Relaxed structures from a DFT study of the reaction O-H* + BCl3 → O-BCl2* + HCl (first ligand exchange) on hydroxylated monoclinic HfO2(-111), with 2.3 terminal OH and 2.3 bridging OH per nm²

They can include metastable forms, forms that only their symmetry keeps from distorting, and reference structures, such as a clean host or a free molecule. Many lattices were held, and may come from another functional. Learned potentials proposed many of the starting structures, and made any amorphous part.

A slab (1 B, 3 Cl, 12 H, 36 Hf and 78 O atoms), relaxed in r2SCAN+rVV10 with the first 45 atoms held:
130
Lattice="11.8704 0 0 -4.9449 11.0328 0 0 0 27.5" pbc="T T F"
H 5.751 0.775 6.004
H 0.148 4.439 6
H 6.411 8.122 6.001
O 6.536 0.742 6.556
O 0.933 4.409 6.553
O 7.196 8.091 6.554
H 7.313 2.317 6.789
H 1.708 5.995 6.787
H -3.897 9.674 6.787
O 7.827 3.063 7.194
O 2.221 6.74 7.193
O -3.384 10.418 7.194
O 10.59 0.437 7.717
O 4.985 4.115 7.717
O -0.62 7.793 7.717
O 4.18 0.523 7.891
O -1.425 4.201 7.891
O 4.84 7.878 7.891
O 1.743 1.992 8.309
Hf 9.5 2.307 8.263
O 8.008 5.67 8.308
Hf 3.895 5.984 8.263
O 2.403 9.348 8.307
Hf -1.71 9.662 8.263
Hf 6.26 0.164 8.485
O 8.253 0.694 8.528
Hf 3.756 2.563 8.468
Hf 0.655 3.841 8.484
O 2.648 4.372 8.528
Hf -1.849 6.241 8.467
Hf 6.92 7.519 8.484
O -2.957 8.05 8.527
Hf 4.416 9.918 8.467
Hf 0.508 0.409 8.787
Hf 6.774 4.087 8.787
Hf 1.168 7.764 8.787
O 5.817 2.115 9.188
O 0.213 5.793 9.187
O 6.478 9.47 9.187
O -0.555 2.245 9.378
O 5.71 5.923 9.378
O 0.105 9.6 9.378
O 8.502 3.201 9.728
O 2.897 6.879 9.728
O -2.708 10.556 9.728
O 3.704 2.778 10.431
O -1.904 6.46 10.44
O 4.367 10.126 10.439
O 6.619 0.146 10.784
O 1.003 3.84 10.777
O 7.279 7.517 10.799
O 0.207 0.293 10.945
O 6.472 3.977 10.939
O 0.863 7.654 10.94
Hf 5.495 1.979 11.291
Hf -0.122 5.663 11.304
Hf 6.147 9.338 11.304
Hf -0.268 2.286 11.537
Hf 5.999 5.965 11.542
Hf 0.393 9.636 11.54
O 4.221 0.417 11.585
O -1.389 4.091 11.593
O 4.882 7.767 11.601
O 9.631 1.672 11.69
Hf 8.511 3.485 11.748
O 4.025 5.367 11.685
O -1.59 9.043 11.693
Hf -2.695 10.865 11.742
Hf 2.903 7.173 11.753
Hf 8.367 0.104 12.001
Hf 2.752 3.805 11.975
Hf -2.836 7.464 12.008
O 1.767 1.817 12.326
O 8.03 5.472 12.347
O 2.429 9.149 12.35
O 7.237 1.937 12.5
O 1.625 5.631 12.505
O -3.97 9.307 12.54
O 4.54 3.005 12.835
O -1.074 6.663 12.876
O 5.199 10.311 12.879
O -0.265 2.589 13.557
O 6.003 6.264 13.58
O 0.4 9.933 13.558
O 8.798 3.512 13.894
O 3.198 7.2 13.912
O -2.396 10.936 13.883
O 2.427 3.675 14.073
O -3.198 7.331 14.124
O 3.091 11.011 14.099
Hf 1.472 1.72 14.482
Hf 7.742 5.341 14.482
Hf 2.119 9.042 14.502
O 5.593 1.409 14.726
Hf -3.597 9.337 14.717
Hf 7.589 1.928 14.787
Hf 4.49 3.223 14.798
O -0.018 5.085 14.784
Hf 1.974 5.617 14.803
O 0.246 0.122 14.867
Hf -1.129 6.887 14.875
O 6.292 8.76 14.894
Hf 5.151 10.574 14.869
Hf -1.267 3.47 15.034
O 6.502 3.765 14.961
Hf 4.99 7.152 15.038
O 0.892 7.462 14.98
Hf -0.598 10.853 15.018
O -1.574 8.967 15.273
O 9.662 1.583 15.392
O 4.052 5.259 15.397
O 9.496 5.283 15.548
O 3.263 1.679 15.562
O 3.904 8.988 15.554
O 0.417 2.709 16.085
O 6.648 6.293 16.089
O 1.059 10.078 16.085
H 0.931 3.457 16.495
H 1.577 10.823 16.495
O 7.298 1.343 16.717
O 1.71 5.009 16.728
H 7.057 6.549 16.923
O -3.7 9.182 16.862
H 8.076 1.305 17.282
H 2.503 4.968 17.27
H -2.322 8.173 17.425
Cl -1.378 7.3 17.746
B 7.18 9.241 17.703
Cl 5.913 10.54 17.673
Cl 6.943 8.034 18.99

A slab (1 B, 3 Cl, 12 H, 36 Hf and 78 O atoms), relaxed in r2SCAN+rVV10 with the first 45 atoms held:
130
Lattice="11.8704 0 0 -4.9449 11.0328 0 0 0 27.5" pbc="T T F"
H 5.751 0.775 6.004
H 0.148 4.439 6
H 6.411 8.122 6.001
O 6.536 0.742 6.556
O 0.933 4.409 6.553
O 7.196 8.091 6.554
H 7.313 2.317 6.789
H 1.708 5.995 6.787
H -3.897 9.674 6.787
O 7.827 3.063 7.194
O 2.221 6.74 7.193
O -3.384 10.418 7.194
O 10.59 0.437 7.717
O 4.985 4.115 7.717
O -0.62 7.793 7.717
O 4.18 0.523 7.891
O -1.425 4.201 7.891
O 4.84 7.878 7.891
O 1.743 1.992 8.309
Hf 9.5 2.307 8.263
O 8.008 5.67 8.308
Hf 3.895 5.984 8.263
O 2.403 9.348 8.307
Hf -1.71 9.662 8.263
Hf 6.26 0.164 8.485
O 8.253 0.694 8.528
Hf 3.756 2.563 8.468
Hf 0.655 3.841 8.484
O 2.648 4.372 8.528
Hf -1.849 6.241 8.467
Hf 6.92 7.519 8.484
O -2.957 8.05 8.527
Hf 4.416 9.918 8.467
Hf 0.508 0.409 8.787
Hf 6.774 4.087 8.787
Hf 1.168 7.764 8.787
O 5.817 2.115 9.188
O 0.213 5.793 9.187
O 6.478 9.47 9.187
O -0.555 2.245 9.378
O 5.71 5.923 9.378
O 0.105 9.6 9.378
O 8.502 3.201 9.728
O 2.897 6.879 9.728
O -2.708 10.556 9.728
O 3.705 2.773 10.433
O -1.905 6.457 10.435
O 4.364 10.129 10.439
O 6.618 0.149 10.79
O 1.007 3.833 10.776
O 7.274 7.515 10.792
O 0.206 0.296 10.943
O 6.474 3.976 10.94
O 0.863 7.655 10.938
Hf 5.497 1.979 11.294
Hf -0.116 5.657 11.291
Hf 6.143 9.341 11.305
Hf -0.267 2.284 11.538
Hf 5.997 5.961 11.542
Hf 0.392 9.638 11.543
O 4.223 0.415 11.596
O -1.387 4.092 11.588
O 4.882 7.765 11.605
O 9.632 1.677 11.696
Hf 8.513 3.49 11.749
O 4.024 5.363 11.68
O -1.59 9.041 11.685
Hf -2.696 10.858 11.746
Hf 2.902 7.172 11.751
Hf 8.369 0.106 12.005
Hf 2.756 3.801 11.977
Hf -2.851 7.473 11.991
O 1.772 1.808 12.335
O 8.034 5.476 12.346
O 2.423 9.149 12.352
O 7.242 1.945 12.509
O 1.626 5.627 12.499
O -3.973 9.31 12.527
O 4.548 3.004 12.84
O -1.072 6.674 12.847
O 5.19 10.308 12.876
O -0.258 2.602 13.555
O 6.003 6.244 13.578
O 0.382 9.913 13.571
O 8.804 3.543 13.909
O 3.196 7.192 13.906
O -2.387 10.905 13.902
O 2.436 3.671 14.074
O -3.202 7.341 14.105
O 3.085 11.009 14.102
Hf 1.474 1.712 14.481
Hf 7.744 5.354 14.488
Hf 2.121 9.038 14.501
O 5.593 1.398 14.742
Hf -3.6 9.334 14.745
O 0.229 0.131 14.829
Hf 7.593 1.932 14.794
Hf 4.494 3.216 14.805
O -0.01 5.082 14.755
Hf 1.983 5.61 14.801
Hf -1.117 6.894 14.811
O 6.294 8.749 14.868
Hf 5.148 10.572 14.872
Hf -1.258 3.479 15.032
O 6.507 3.773 14.976
Hf 4.992 7.154 15.033
O 0.899 7.452 14.993
Hf -0.596 10.834 15.045
O -1.562 8.913 15.336
O 9.662 1.592 15.366
O 4.063 5.258 15.399
O 3.903 8.977 15.544
O 3.262 1.67 15.562
O -2.352 5.343 15.573
O 0.417 2.703 16.083
O 6.659 6.322 16.115
O 1.076 10.069 16.092
H 0.935 3.449 16.496
H 1.595 10.816 16.499
O 7.314 1.334 16.718
O 1.708 4.993 16.719
H 7.182 6.898 16.685
O -3.748 9.431 16.829
H 8.086 1.307 17.292
H 2.488 4.957 17.281
Cl 5.742 10.541 17.646
B -4.39 9.973 17.806
Cl -3.73 10.239 19.43
H -3.692 8.369 21.189
Cl 8.305 7.599 22.206

A slab (1 B, 3 Cl, 12 H, 36 Hf and 78 O atoms), relaxed in r2SCAN+rVV10 with the first 45 atoms held:
130
Lattice="11.8704 0 0 -4.9449 11.0328 0 0 0 27.5" pbc="T T F"
H 5.751 0.775 6.004
H 0.148 4.439 6
H 6.411 8.122 6.001
O 6.536 0.742 6.556
O 0.933 4.409 6.553
O 7.196 8.091 6.554
H 7.313 2.317 6.789
H 1.708 5.995 6.787
H -3.897 9.674 6.787
O 7.827 3.063 7.194
O 2.221 6.74 7.193
O -3.384 10.418 7.194
O 10.59 0.437 7.717
O 4.985 4.115 7.717
O -0.62 7.793 7.717
O 4.18 0.523 7.891
O -1.425 4.201 7.891
O 4.84 7.878 7.891
O 1.743 1.992 8.309
Hf 9.5 2.307 8.263
O 8.008 5.67 8.308
Hf 3.895 5.984 8.263
O 2.403 9.348 8.307
Hf -1.71 9.662 8.263
Hf 6.26 0.164 8.485
O 8.253 0.694 8.528
Hf 3.756 2.563 8.468
Hf 0.655 3.841 8.484
O 2.648 4.372 8.528
Hf -1.849 6.241 8.467
Hf 6.92 7.519 8.484
O -2.957 8.05 8.527
Hf 4.416 9.918 8.467
Hf 0.508 0.409 8.787
Hf 6.774 4.087 8.787
Hf 1.168 7.764 8.787
O 5.817 2.115 9.188
O 0.213 5.793 9.187
O 6.478 9.47 9.187
O -0.555 2.245 9.378
O 5.71 5.923 9.378
O 0.105 9.6 9.378
O 8.502 3.201 9.728
O 2.897 6.879 9.728
O -2.708 10.556 9.728
O 3.702 2.78 10.434
O -1.902 6.446 10.435
O 4.367 10.123 10.435
O 6.607 0.15 10.782
O 1.012 3.832 10.785
O 7.276 7.522 10.792
O 0.207 0.288 10.942
O 6.468 3.983 10.945
O 0.861 7.652 10.936
Hf 5.487 1.99 11.301
Hf -0.107 5.652 11.29
Hf 6.147 9.335 11.29
Hf -0.264 2.281 11.544
Hf 0.385 9.636 11.539
O 4.218 0.412 11.592
O -1.376 4.088 11.602
Hf 5.994 5.97 11.574
O 4.875 7.774 11.587
O 9.633 1.674 11.677
Hf 8.514 3.491 11.747
O 4.028 5.37 11.714
O -1.602 9.037 11.677
Hf -2.695 10.861 11.743
Hf 2.905 7.181 11.753
Hf 8.357 0.118 11.974
Hf 2.763 3.792 11.997
Hf -2.847 7.459 11.982
O 1.765 1.796 12.338
O 8.043 5.475 12.334
O 2.411 9.162 12.339
O 7.243 1.948 12.482
O 1.636 5.633 12.504
O -3.985 9.304 12.555
O -1.06 6.678 12.841
O 4.521 2.975 12.855
O 5.214 10.325 12.863
O -0.279 2.533 13.573
O 6.054 6.348 13.59
O 0.348 9.889 13.573
O 8.835 3.526 13.898
O 3.186 7.253 13.926
O -2.401 10.89 13.896
O 8.02 0 14.049
O 2.393 3.636 14.081
O -3.169 7.341 14.096
Hf 1.476 1.7 14.502
Hf 7.741 5.347 14.471
Hf 2.105 9.062 14.493
O 5.593 1.385 14.739
O -0.016 5.074 14.729
Hf -3.613 9.307 14.708
Hf 7.588 1.924 14.768
Hf 4.488 3.225 14.843
O 6.514 3.75 14.797
Hf 1.987 5.615 14.775
Hf -1.111 6.876 14.805
Hf 5.152 10.595 14.82
O 0.26 0.093 14.993
Hf -1.256 3.471 15.039
O 0.884 7.459 14.993
O 6.301 8.759 14.962
Hf -0.602 10.85 15.047
Hf 4.952 7.187 15.097
O 4.049 5.246 15.196
O 9.668 1.569 15.392
O -1.618 8.943 15.445
O 3.899 9.089 15.509
O 3.255 1.645 15.577
O -2.344 5.332 15.56
O 0.427 2.72 16.09
O 6.622 6.133 16.1
O 1.061 10.077 16.092
H 0.955 3.463 16.493
H 1.586 10.83 16.49
O 7.306 1.314 16.685
O 1.759 5.012 16.693
O -3.735 8.878 16.923
H -2.848 8.659 17.243
H 8.064 1.307 17.276
H 2.529 5.017 17.272
H 7.521 8.236 17.321
B 6.229 5.777 17.373
Cl 5.493 4.06 17.637
Cl 4.668 7.075 17.691
Cl 7.461 6.146 18.686

A slab (1 B, 3 Cl, 12 H, 36 Hf and 78 O atoms), relaxed in r2SCAN+rVV10 with the first 45 atoms held:
130
Lattice="11.8704 0 0 -4.9449 11.0328 0 0 0 27.5" pbc="T T F"
H 5.751 0.775 6.004
H 0.148 4.439 6
H 6.411 8.122 6.001
O 6.536 0.742 6.556
O 0.933 4.409 6.553
O 7.196 8.091 6.554
H 7.313 2.317 6.789
H 1.708 5.995 6.787
H -3.897 9.674 6.787
O 7.827 3.063 7.194
O 2.221 6.74 7.193
O -3.384 10.418 7.194
O 10.59 0.437 7.717
O 4.985 4.115 7.717
O -0.62 7.793 7.717
O 4.18 0.523 7.891
O -1.425 4.201 7.891
O 4.84 7.878 7.891
O 1.743 1.992 8.309
Hf 9.5 2.307 8.263
O 8.008 5.67 8.308
Hf 3.895 5.984 8.263
O 2.403 9.348 8.307
Hf -1.71 9.662 8.263
Hf 6.26 0.164 8.485
O 8.253 0.694 8.528
Hf 3.756 2.563 8.468
Hf 0.655 3.841 8.484
O 2.648 4.372 8.528
Hf -1.849 6.241 8.467
Hf 6.92 7.519 8.484
O -2.957 8.05 8.527
Hf 4.416 9.918 8.467
Hf 0.508 0.409 8.787
Hf 6.774 4.087 8.787
Hf 1.168 7.764 8.787
O 5.817 2.115 9.188
O 0.213 5.793 9.187
O 6.478 9.47 9.187
O -0.555 2.245 9.378
O 5.71 5.923 9.378
O 0.105 9.6 9.378
O 8.502 3.201 9.728
O 2.897 6.879 9.728
O -2.708 10.556 9.728
O 3.687 2.747 10.441
O -1.905 6.448 10.431
O 4.369 10.129 10.433
O 6.605 0.151 10.78
O 1.005 3.819 10.785
O 7.276 7.526 10.794
O 0.205 0.298 10.93
O 6.469 3.972 10.939
O 0.861 7.646 10.936
Hf 5.479 1.987 11.312
Hf -0.114 5.647 11.291
Hf 6.154 9.345 11.299
Hf -0.278 2.277 11.531
Hf 6 5.96 11.537
Hf 0.4 9.627 11.542
O 4.235 0.405 11.649
O -1.391 4.088 11.618
O 4.889 7.769 11.604
O 9.609 1.684 11.668
O 4.025 5.351 11.662
Hf 2.912 7.159 11.739
O -1.581 9.05 11.688
Hf 8.497 3.489 11.753
Hf -2.685 10.863 11.755
Hf 8.349 0.117 11.98
Hf 2.767 3.783 11.997
Hf -2.847 7.48 11.983
O 8.033 5.478 12.331
O 2.444 9.146 12.309
O 1.743 1.787 12.362
O 7.212 1.935 12.519
O 1.639 5.613 12.496
O -3.947 9.349 12.523
O -1.062 6.685 12.822
O 5.194 10.365 12.84
O 4.548 3.006 12.873
O -0.31 2.52 13.564
O 5.986 6.217 13.561
O 0.399 9.808 13.592
O 8.749 3.531 13.909
O 3.207 7.193 13.888
O 2.424 3.629 14.087
O -3.197 7.328 14.066
O -2.354 10.993 14.054
O 3.039 10.987 14.074
Hf 1.367 1.719 14.51
Hf 7.721 5.369 14.483
Hf 2.175 8.985 14.459
O -0.033 5.039 14.675
O 6.275 8.751 14.706
Hf 7.544 1.902 14.806
Hf 1.964 5.597 14.787
Hf -1.116 6.853 14.785
Hf -3.615 9.294 14.81
Hf 5.137 10.57 14.803
O 5.425 1.39 14.862
Hf 4.488 3.294 14.883
O 6.481 3.772 14.944
O 0.219 0.097 14.988
Hf -1.326 3.48 15.019
Hf 5.016 7.166 15.025
O 0.903 7.414 14.975
Hf -0.543 10.674 15.103
O 9.625 1.551 15.288
O 4.038 5.291 15.363
O -1.551 8.842 15.355
O 3.952 8.993 15.547
O -2.359 5.329 15.557
O 2.998 1.919 15.92
O 0.3 2.732 16.071
O 6.676 6.388 16.081
O 1.229 9.959 16.057
H 0.828 3.46 16.505
H 7.194 7.126 16.501
H 1.726 10.652 16.541
O 7.41 1.461 16.744
O 1.653 4.983 16.686
O 7.951 8.713 16.72
H 6.632 1.728 17.25
B 3.244 1.851 17.299
H 2.378 4.907 17.315
H -3.176 8.739 17.331
Cl 4.721 3.074 17.62
Cl 3.917 0.042 17.669
Cl 1.959 2.166 18.519

A slab (1 B, 3 Cl, 12 H, 36 Hf and 78 O atoms), relaxed in r2SCAN+rVV10 with the first 45 atoms held:
130
Lattice="11.8704 0 0 -4.9449 11.0328 0 0 0 27.5" pbc="T T F"
H 5.751 0.775 6.004
H 0.148 4.439 6
H 6.411 8.122 6.001
O 6.536 0.742 6.556
O 0.933 4.409 6.553
O 7.196 8.091 6.554
H 7.313 2.317 6.789
H 1.708 5.995 6.787
H -3.897 9.674 6.787
O 7.827 3.063 7.194
O 2.221 6.74 7.193
O -3.384 10.418 7.194
O 10.59 0.437 7.717
O 4.985 4.115 7.717
O -0.62 7.793 7.717
O 4.18 0.523 7.891
O -1.425 4.201 7.891
O 4.84 7.878 7.891
O 1.743 1.992 8.309
Hf 9.5 2.307 8.263
O 8.008 5.67 8.308
Hf 3.895 5.984 8.263
O 2.403 9.348 8.307
Hf -1.71 9.662 8.263
Hf 6.26 0.164 8.485
O 8.253 0.694 8.528
Hf 3.756 2.563 8.468
Hf 0.655 3.841 8.484
O 2.648 4.372 8.528
Hf -1.849 6.241 8.467
Hf 6.92 7.519 8.484
O -2.957 8.05 8.527
Hf 4.416 9.918 8.467
Hf 0.508 0.409 8.787
Hf 6.774 4.087 8.787
Hf 1.168 7.764 8.787
O 5.817 2.115 9.188
O 0.213 5.793 9.187
O 6.478 9.47 9.187
O -0.555 2.245 9.378
O 5.71 5.923 9.378
O 0.105 9.6 9.378
O 8.502 3.201 9.728
O 2.897 6.879 9.728
O -2.708 10.556 9.728
O 3.688 2.751 10.442
O -1.905 6.444 10.432
O 4.368 10.123 10.431
O 6.603 0.153 10.78
O 1.006 3.82 10.787
O 7.276 7.523 10.792
O 0.206 0.298 10.93
O 6.469 3.971 10.939
O 0.861 7.645 10.937
Hf 5.476 1.989 11.313
Hf -0.112 5.648 11.291
Hf 6.156 9.343 11.297
Hf -0.277 2.277 11.529
Hf 5.998 5.958 11.537
Hf 0.398 9.628 11.545
O 4.232 0.407 11.644
O -1.389 4.088 11.625
O 4.889 7.769 11.608
O 9.608 1.684 11.66
O 4.024 5.353 11.664
Hf 2.911 7.162 11.741
O -1.584 9.049 11.685
Hf 8.499 3.488 11.752
Hf -2.686 10.862 11.756
Hf 8.35 0.116 11.971
Hf 2.77 3.783 12.003
Hf -2.848 7.479 11.982
O 8.033 5.476 12.334
O 2.441 9.149 12.31
O 1.741 1.79 12.361
O 7.213 1.934 12.52
O 1.64 5.613 12.499
O -3.949 9.344 12.52
O -1.063 6.686 12.822
O 5.201 10.372 12.834
O 4.549 3.007 12.879
O -0.323 2.498 13.565
O 5.986 6.215 13.561
O 0.392 9.82 13.591
O 8.747 3.518 13.907
O 3.202 7.201 13.892
O -2.364 10.984 14.039
O 2.423 3.626 14.096
O -3.2 7.326 14.065
O 3.055 10.995 14.059
Hf 1.369 1.713 14.506
Hf 7.719 5.368 14.483
Hf 2.161 8.998 14.466
O -0.033 5.041 14.673
O 6.268 8.756 14.697
O 5.444 1.388 14.845
Hf 7.527 1.898 14.793
Hf 1.965 5.6 14.787
Hf -1.118 6.857 14.785
Hf -3.616 9.294 14.803
Hf 5.137 10.573 14.796
Hf 4.488 3.291 14.899
O 0.214 0.098 14.994
Hf -1.323 3.482 15.012
O 6.487 3.77 14.963
Hf 5.012 7.17 15.02
O 0.9 7.415 14.976
Hf -0.55 10.685 15.117
O -1.555 8.844 15.347
O 9.608 1.57 15.356
O 4.04 5.293 15.357
O 3.951 9.006 15.547
O -2.36 5.326 15.555
O 3.013 1.871 15.902
O 1.212 9.967 16.049
O 0.306 2.736 16.064
O 6.675 6.395 16.076
H 0.834 3.465 16.497
H 7.193 7.134 16.495
H 1.678 10.725 16.503
O 7.32 1.242 16.696
O 1.659 4.981 16.685
O 7.946 8.716 16.715
H 8.112 1.229 17.241
B 3.262 1.833 17.292
H 2.388 4.887 17.308
H -3.182 8.749 17.326
Cl 4.712 3.052 17.59
Cl 3.911 0.02 17.676
Cl 1.956 2.149 18.499

A slab (1 B, 2 Cl, 11 H, 36 Hf and 78 O atoms), relaxed in r2SCAN+rVV10 with the first 45 atoms held:
128
Lattice="11.8704 0 0 -4.9449 11.0328 0 0 0 27.5" pbc="T T F"
H 5.751 0.775 6.004
H 0.148 4.439 6
H 6.411 8.122 6.001
O 6.536 0.742 6.556
O 0.933 4.409 6.553
O 7.196 8.091 6.554
H 7.313 2.317 6.789
H 1.708 5.995 6.787
H -3.897 9.674 6.787
O 7.827 3.063 7.194
O 2.221 6.74 7.193
O -3.384 10.418 7.194
O 10.59 0.437 7.717
O 4.985 4.115 7.717
O -0.62 7.793 7.717
O 4.18 0.523 7.891
O -1.425 4.201 7.891
O 4.84 7.878 7.891
O 1.743 1.992 8.309
Hf 9.5 2.307 8.263
O 8.008 5.67 8.308
Hf 3.895 5.984 8.263
O 2.403 9.348 8.307
Hf -1.71 9.662 8.263
Hf 6.26 0.164 8.485
O 8.253 0.694 8.528
Hf 3.756 2.563 8.468
Hf 0.655 3.841 8.484
O 2.648 4.372 8.528
Hf -1.849 6.241 8.467
Hf 6.92 7.519 8.484
O -2.957 8.05 8.527
Hf 4.416 9.918 8.467
Hf 0.508 0.409 8.787
Hf 6.774 4.087 8.787
Hf 1.168 7.764 8.787
O 5.817 2.115 9.188
O 0.213 5.793 9.187
O 6.478 9.47 9.187
O -0.555 2.245 9.378
O 5.71 5.923 9.378
O 0.105 9.6 9.378
O 8.502 3.201 9.728
O 2.897 6.879 9.728
O -2.708 10.556 9.728
O 3.705 2.773 10.433
O -1.905 6.455 10.435
O 4.363 10.127 10.438
O 6.618 0.149 10.788
O 1.007 3.833 10.777
O 7.273 7.515 10.791
O 0.206 0.296 10.943
O 6.473 3.977 10.94
O 0.863 7.655 10.937
Hf 5.496 1.978 11.294
Hf -0.116 5.658 11.291
Hf 6.144 9.341 11.305
Hf -0.268 2.283 11.539
Hf 5.997 5.962 11.543
Hf 0.392 9.637 11.543
O 4.223 0.415 11.596
O -1.387 4.092 11.591
O 4.882 7.766 11.607
O 9.631 1.678 11.693
Hf 8.512 3.492 11.749
O 4.024 5.364 11.683
O -1.59 9.041 11.683
Hf -2.696 10.858 11.747
Hf 2.903 7.173 11.752
Hf 8.368 0.107 12.002
Hf 2.755 3.8 11.977
Hf -2.85 7.473 11.989
O 1.771 1.806 12.336
O 8.032 5.477 12.345
O 2.424 9.15 12.352
O 7.241 1.945 12.508
O 1.627 5.628 12.499
O -3.973 9.308 12.525
O 4.545 3.003 12.838
O -1.069 6.676 12.848
O 5.191 10.316 12.871
O -0.261 2.596 13.557
O 6.003 6.247 13.583
O 0.383 9.91 13.571
O 8.804 3.544 13.908
O 3.196 7.196 13.909
O -2.387 10.902 13.901
O 2.431 3.669 14.073
O -3.196 7.341 14.099
O 3.085 11.009 14.1
Hf 1.473 1.708 14.485
Hf 7.746 5.355 14.491
Hf 2.123 9.039 14.503
O 5.592 1.397 14.738
Hf -3.601 9.326 14.748
O 0.233 0.125 14.832
Hf 7.59 1.933 14.791
Hf 4.492 3.215 14.802
O -0.015 5.084 14.753
Hf 1.98 5.61 14.798
Hf -1.119 6.896 14.813
O 6.281 8.755 14.851
Hf 5.147 10.577 14.865
Hf -1.258 3.479 15.031
O 6.506 3.767 14.967
Hf 4.99 7.152 15.035
O 0.896 7.454 14.992
Hf -0.597 10.834 15.042
O -1.564 8.921 15.346
O 9.659 1.594 15.371
O 4.053 5.254 15.396
O 3.262 1.67 15.562
O -2.353 5.342 15.578
O 3.904 8.982 15.552
O 0.416 2.708 16.082
O 6.651 6.307 16.095
O 1.075 10.07 16.092
H 0.934 3.455 16.493
H 1.594 10.819 16.496
O 7.308 1.334 16.717
O 1.702 4.999 16.72
O -3.802 9.279 16.822
H 7.093 6.674 16.87
H 8.087 1.291 17.281
H 2.489 4.962 17.273
B 7.114 9.332 17.685
Cl 5.824 10.629 17.653
Cl 6.877 8.126 18.974
